{"formula": "the reaction SiCl2CH3* → SiClCH3* + Cl* on Si-terminated NbSi2(10-12)", "xc": "rev-vdW-DF2", "d(Si–Cl) at the transition state for the bond being cleaved [angstrom]": 2.46, "magnitude of the imaginary frequency at the transition state in the rigid-slab approximation [1/cm]": 54, "Bader charge on the adsorbate in the transition state (net) [e]": -0.57, "ΔE_ZPE‡ for the forward reaction [eV]": -0.03}
{"formula": "hydrogen-passivated Si(100)-2×1 surface with one hydrogen atom on each dimer atom", "case": "etch step (*O)(*Si)(*SiH)SiF + HF(g) + H2O(g) → (*Si)(*SiH)SiF2···*OH + H2O(g) (HF adding across the Si-O back bond, with H2O as the proton's relay; O inserted in one of its back bonds), 1.18 nm² surface cell", "xc": "HSE06-D3(BJ)//r2SCAN+rVV10", "remark": "r2SCAN+rVV10 missed its lab check on barriers", "energy barrier from the adsorbed reactants to the transition state [eV]": 0.78, "barrier height relative to the separated reactants [eV]": -0.04, "backward barrier from the surface-bound products [eV]": 0.20}
{"formula": "atomic Co adsorbed on Co/Si-terminated CoSi(100) precovered with 13.7 Si per nm²", "case": "surface cell area 1.17 nm²", "xc": "RPBE//rev-vdW-DF2", "remark": "the same calculation in rev-vdW-DF2 missed its lab check on clean surfaces", "formation energy with respect to Co(s) [eV]": -0.27, "ΔE_ads relative to the clean surface (positive = weaker adsorption) [eV]": -1.23}
{"formula": "monoclinic HfO2(001) hydroxylated to 7.6 bridged OH groups/nm²", "case": "surface Hf atom (bonded to 6 O, and to Cl of the adsorbate; 1.1 Å below the adsorbate-free surface's top heavy atom) beside the adsorbed product of the step O-H* + TaCl5 → O-TaCl4* + HCl, areal coverage of 0.95 per square nanometer", "xc": "PBEsol ΔSCF on r2SCAN+rVV10 geometries", "remark": "its lab check passed, but had no case like this; the product may have lower forms; less sure for a transition metal in a compound", "Hf 4f7/2 binding energy shift relative to the substrate peak [eV]": 0.27}
{"formula": "molybdenum", "sg": "Im-3m, no. 229", "case": "Cl_i migration", "xc": "RPBE on rescaled r2SCAN geometries", "remark": "not checked against measurements", "migration energy for three-dimensional diffusion excluding zero-point energy [eV]": 0.13, "Em for 3D diffusion (incl. r2SCAN ZPE) [eV]": 0.11}
{"formula": "splitting of Si(CH3)(OH)* into co-products CH3* and SiOH* on the (110) face of tungsten", "xc": "rev-vdW-DF2", "remark": "not checked against measurements", "reaction energy for separately adsorbed reactants and products [eV]": -0.56}
{"formula": "atomic H on the Ir(111) surface", "case": "1.7 H atoms/nm², most stable site", "xc": "rev-vdW-DF2", "greatest distance moved by a host atom [angstrom]": 0.08, "elastic strain energy stored in the host lattice [eV]": 0.04}
{"formula": "sapphire (alumina)", "case": "oxygen monovacancy (V_O), charge +1, spin 1/2, about C2 symmetry, nucleus: Al with 5 O at 1.84 to 1.95 Å, with the most spin, mean of 2 alike", "xc": "r2SCAN on HSE06 geometries", "²⁷Al CQ [MHz]": 6.71, "atomic spin population (Voronoi partitioning) [electrons]": 0.215}
{"formula": "amorphous Ga2O3", "case": "O atom (bonded to 3 Ga; 2.50 Å from the defect) at interstitial H (charge -1; as H on metal; nearest metals Ga at 1.6 Å, Ga at 2.2 Å, Ga at 2.5 Å, Ga at 2.6 Å and Ga at 3.2 Å)", "xc": "HSE06 on r2SCAN geometries", "remark": "such values missed their lab check; a learned potential made the glass; usually not the lowest form at this charge; includes a lasting rearrangement of the glass", "oxygen-17 quadrupolar coupling C_Q [MHz]": 6.11}
{"formula": "gas-phase reaction Ga(nBu)Cl2 → GaCl2 + nBu", "xc": "a collision-limit estimate on ωB97M(2)//PBE0-D3(BJ)", "remark": "not checked against measurements", "log10 of the upper limit to the high-pressure-limit rate constant (s⁻¹) at 200 °C": -14.1, "log10 of the upper limit to the high-pressure-limit rate constant (s⁻¹) at 300 °C": -8.1, "log10 of the upper limit to the high-pressure-limit rate constant (s⁻¹) at 400 °C": -3.9}
{"formula": "amorphous 5:1:3 indium-gallium-zinc oxide", "case": "O atom (bonded to 1 In, 1 Ga and 1 Zn; to 1 In, 1 Ga and 2 Zn without the defect; 3.19 Å from the defect) at an O vacancy holding one H (charge +1; as H on metal; the missing O was bonded to 2 In and 2 Zn; nearest metals Zn at 1.7 Å, In at 2.5 Å, In at 2.7 Å, Zn at 2.8 Å and Ga at 3.1 Å)", "xc": "HSE06 on r2SCAN geometries", "remark": "such values missed their lab check; a learned potential made the glass; includes a lasting rearrangement of the glass", "oxygen-17 quadrupolar coupling C_Q [MHz]": 6.42}
{"formula": "amorphous In-Ga-Zn oxide (In:Ga:Zn = 1:3:6)", "case": "O atom (bonded to 1 Ga and 2 Zn; 2.66 Å from the defect) at interstitial H (charge -1; as a hydroxyl; nearest metals Zn at 2.5 Å, Ga at 2.5 Å, In at 2.6 Å, Zn at 2.6 Å and Zn at 2.9 Å)", "xc": "HSE06 on r2SCAN geometries", "remark": "such values missed their lab check; a learned potential made the glass; metals trap two of the electrons, and in HSE06 such forms are almost never as stable as charge +1; includes a lasting rearrangement of the glass", "oxygen-17 quadrupolar coupling C_Q [MHz]": 4.75}
{"formula": "the Ru vacancy on Al-terminated CsCl-type RuAl(100)", "case": "ideal cut, lowest-energy termination", "xc": "RPBE", "remark": "not checked against measurements; uses lower magnetic states in which it wasn't relaxed", "ΔEf^eff vs. stoichiometric bulk at 300 °C [eV]": 1.36}
{"formula": "surface step SiH4* + F* ⟶ SiH3* + HF* on RuSi(110) with the CsCl structure and mixed Ru/Si termination", "xc": "rev-vdW-DF2", "d(Si–H) at the transition state for the bond being cleaved [angstrom]": 2.30, "H···F distance in the TS geometry (bond making) [angstrom]": 1.41, "magnitude of the imaginary frequency at the transition state in the rigid-slab approximation [1/cm]": 848, "Bader charge on the adsorbate in the transition state (net) [e]": -0.27, "ΔE_ZPE‡ for the forward reaction [eV]": -0.09}
{"formula": "an isolated pair of neutral S and Kr atoms", "case": "lowest electronic state found, relative to the separate atoms", "xc": "scalar-relativistic Hartree-Fock", "remark": "not checked against measurements", "potential energy of interaction with the atoms 0.2 Å apart [eV]": 10729.5, "potential energy of interaction with the atoms 0.25 Å apart [eV]": 6592.8, "potential energy of interaction with the atoms 0.3 Å apart [eV]": 4287.3, "potential energy of interaction with the atoms 0.35 Å apart [eV]": 2944.9, "potential energy of interaction with the atoms 0.4 Å apart [eV]": 2121.8, "potential energy of interaction with the atoms 0.45 Å apart [eV]": 1574.8}
{"formula": "aqueous cleavage of the Si-O bond of Si(OH)2F-OSi(OH)3 (a cluster model of SiO2) by water (helped by acetic acid)", "case": "3 added explicit waters, c(etchant) = 1 mol/L, along the associative path", "xc": "LC-ωPBE-D3(BJ)/SMD//B3LYP-D4", "remark": "this method missed its lab check", "relative free energy of the product complex (PC) at 25 °C, with the sum of the isolated reactants set to zero [kJ/mol]": 21.2}
{"formula": "Mg2 Ni3 P1", "sg": "R-3m, no. 166", "xc": "RPBE + Boltzmann transport", "remark": "the same calculation in r2SCAN missed its lab check", "a-axis phonon-limited resistivity at 673 K [μΩ-cm]": 69.5, "phonon-limited electrical resistivity along c at 673 K [μΩ-cm]": 26.1, "phonon-limited electrical resistivity at 673 K, averaged over directions [μΩ-cm]": 44.7}
{"formula": "amorphous oxide of In and Ga in the atomic ratio 1:1", "case": "O atom (bonded to 3 Ga; 3.23 Å from the defect) at an O vacancy holding one H (charge -1; as H on metal; the missing O was bonded to 1 In and 2 Ga; nearest metals Ga at 1.9 Å, Ga at 2.0 Å, In at 2.2 Å, In at 3.1 Å and Ga at 3.2 Å)", "xc": "HSE06 on r2SCAN geometries", "remark": "such values missed their lab check; a learned potential made the glass; it may ionize in a larger cell; metals trap two of the electrons, and in HSE06 such forms are almost never as stable as charge +1", "oxygen-17 quadrupolar coupling C_Q [MHz]": 5.67}
{"formula": "polar Pca2₁ orthorhombic ZrO2", "case": "stress-free, uniform polarization reversal with the polar and spacer layers swapping roles", "xc": "GGA-PBEsol", "remark": "not checked against measurements", "Ps along c (ΔP/2) [μC/cm²]": 54.5}
{"formula": "elementary step SiIOC(CH3)(CHC(CH3)(O))* → SiOC(CH3)(CHC(CH3)(O))* + I* over the Si-terminated NiSi2(111) slab", "xc": "r2SCAN+rVV10//rev-vdW-DF2", "remark": "not checked against measurements", "reaction energy for separately adsorbed reactants and products [eV]": -0.01}
{"formula": "O vacancy holding two H in amorphous Ga-Zn oxide (Ga:Zn = 1:5)", "case": "site-averaged", "xc": "r2SCAN + transition-state theory", "remark": "a learned potential made the glass; not checked against measurements", "log₁₀(k/s⁻¹), 2 M–H → H2 via the lowest barrier, charge state 0, 100 °C": -8.8, "log₁₀(k/s⁻¹), 2 M–H → H2 via the lowest barrier, charge state 0, 250 °C": -2.4, "log₁₀(k/s⁻¹), 2 M–H → H2 via the lowest barrier, charge state 0, 400 °C": 1.2}
{"formula": "4H-silicon carbide", "case": "carbon-site silver (Ag_C), 4H, C(h) site, q = +3", "xc": "GGA-PBEsol", "remark": "from a small supercell, whose images affect the defect strongly", "Ag-Si bond length (4 nearest Si atoms) [angstrom]": 2.31, "Ag–Si bond-stretching force constant (4 nearest Si neighbours) [eV/Å²]": 10.2}
{"formula": "4H-SiC (P63mc) with Ga on 2.78% of the C sites (1.3×10²¹ cm⁻³)", "case": "periodic array of neutral dopants, site beside 4 Si (hexagonal), at the undoped r2SCAN lattice, site symmetry 3m, no spin-orbit coupling", "xc": "LAK on r2SCAN geometries", "remark": "not checked against measurements; another form is close in energy, and other methods may prefer it; the valence band edge is ill-defined", "calculated mean energy of the third-lowest minority-spin impurity band in the gap (above the valence band edge) [eV]": 1.51, "calculated bottom of the third-lowest minority-spin impurity band in the gap (above the valence band edge) [eV]": 1.17, "calculated top of the third-lowest minority-spin impurity band in the gap (above the valence band edge) [eV]": 1.79, "filling of the third-lowest minority-spin impurity band in the gap [%]": 20, "share on Ga of the third-lowest minority-spin impurity band in the gap [%]": 31, "share on Ga's neighbors of the third-lowest minority-spin impurity band in the gap [%]": 27}
{"formula": "glassy As2Se3", "case": "reaction As-As + H2O → As-OH + H-As of one molecule with one As-As bond, at one 2.55 Å bond picked as typical, with the attacked As bonded to 2 Se and 1 As, and the leaving As to 2 Se and 1 As at angles of 101° and 103° to the bond, at the transition state", "xc": "r2SCAN+rVV10", "remark": "a learned potential made the glass; the attacked bond doesn't fully break", "net atomic charge on the attacked As (Bader) [e]": 0.76, "Bader charge of the leaving arsenic [e]": 0.37, "Bader charge of the molecule-derived O [e]": -1.15, "Bader charge q(H) of the transferred atom [e]": 0.12}
{"formula": "reaction Ti(N(CH3)2)2Cl* → Ti(N(CH3)2)2* + Cl* on Al-terminated Al3Ti(110)", "xc": "RPBE//rev-vdW-DF2", "remark": "this method puts whole depositions too far uphill", "reaction energy for separately adsorbed reactants and products [eV]": 0.25}
{"formula": "CH2C(O)CHC(C)O(a) → CH2C(O)CHCO(a) + C(a) on the cobalt (0001) surface", "xc": "harmonic transition-state theory on RPBE//rev-vdW-DF2", "log10 of the forward rate coefficient in s⁻¹ at 200 °C": 4.3, "log10 of the forward rate coefficient in s⁻¹ at 300 °C": 6.0, "log10 of the forward rate coefficient in s⁻¹ at 400 °C": 7.2, "log₁₀(k_−1/s⁻¹), reverse step, per site with θ = 1 for each reacting adsorbate, T = 300 °C": 7.3}
{"formula": "HfO2:Y,Ce (P21/c monoclinic), Y on 6.25% and Ce on 3.12% of cation sites, compensating vacancies on 1.56% of O sites", "case": "stress-free, Hf29Y2CeO63 SQS supercell, one configuration", "xc": "r2SCAN+rVV10", "remark": "not checked against measurements", "calculated energy band gap (counting any defect levels) [eV]": 2.07}
{"formula": "bare W(110) versus amorphous Si3N4 with 4.3 NH2 and 4.3 NH per nm²", "case": "initial uptake of tricarbonyl(cycloheptatriene)molybdenum after the inhibitor acetylacetone (enol) (100 Pa; a layer with a one-molecule gap in each cell wherever it stays), under 10 Pa of precursor", "xc": "transition-state theory on optB88-vdW//r2SCAN+rVV10 (no better than guessing on published processes)", "remark": "r2SCAN+rVV10 missed its lab check on sticking probabilities; first steps on ideal surfaces, not a film's selectivity; one patch of a glass that a learned potential made; the slab has a lower form; this approach missed its lab check on selectivity; uptake on W(110) may be too high", "log10 of the W(110)/Si3N4 uptake rate ratio at 150 °C": 12.0, "log10 of the W(110)/Si3N4 uptake rate ratio at 250 °C": 10.6, "log10 of the W(110)/Si3N4 uptake rate ratio at 350 °C": 9.6}
{"formula": "one Sn atom on free-standing monolayer 1T-HfSe2 with one Se vacancy in the upper face", "xc": "HSE06+rVV10 on r2SCAN+rVV10 geometries", "remark": "not checked against measurements; assumes that the spin changes freely", "out-of-plane diffusion barrier across the sheet from the top side, from the landing site [eV]": 3.14, "permeation barrier through the sheet from the lower side, relative to the adsorption site where the atom lands [eV]": 1.78}
{"formula": "zinc-blende-type AlN alloyed with Mg and V at cation fractions of 4.17% and 2.08%, respectively", "case": "stress-free, Al45Mg2VN48 SQS supercell, one configuration", "xc": "DFT-LDA", "remark": "not checked against measurements", "relative energy with respect to the wurtzite phase [meV per formula unit]": 56.2}
{"formula": "pristine Ru(0001)", "case": "reaction RuCpEt(CO)2 → C9H9O2Ru* + H* (by C-H scission; RuCpEt(CO)2 = dicarbonyl(cyclopentadienyl)(ethyl)ruthenium) at a full inhibitor layer of acetic acid (bound by AcOH → C2H3O2* + ½ H2; 7.6 per nm²), surface cell area 1.57 nm², p = 10 Pa", "xc": "transition-state theory on optB88-vdW//r2SCAN+rVV10", "remark": "not checked against measurements; from a constrained structure, not a true saddle; the inhibitors move aside, over an unknown barrier; with estimated vibrations", "log10 of the first-order rate constant for reaction of the adsorbed species, in s⁻¹, at 250 °C": -24.6}
{"formula": "rhodium", "sg": "Fm-3m, no. 225", "case": "brittle cleavage along a (111) sheet of Si solutes occupying Rh lattice sites, 4.0 Si atoms/nm² (1 per 4 primitive surface cells), charge-neutral supercell, cleaved between atomic layers 2.19 Å apart", "xc": "r2SCAN+rVV10 on r2SCAN geometries", "remark": "not checked against measurements", "relaxed work of separation W_sep (both surfaces combined) [J/m²]": 4.99}